formula  functional  remark  formation energy (against CH4(g), SiH4(g) and H2(g)) [eV]
SiH2CH3/Ni(111) adsorption system  rev-vdW-DF2  this method missed its lab check  -1.60